formula & symmetry & case & method & result \\
\hline
Bi2S3 & - & sheet, +2% biaxial strain in its plane & PET-MAD-S 1.6 (machine-learned potential) & strain energy 5.803 meV/atom; avg. in-plane σ$_{2D}$ (tension > 0) 1.603 N/m \\
Mn$_{2}$HfTiO$_{6}$ & R3, no. 146 & (0001) biaxial strain, ε = -0.5% & SevenNet-l3i5 (machine-learned potential) & strain energy 0.562 meV/atom; mean in-plane stress σ$_{∥}$ (positive = tensile) -1.551 GPa \\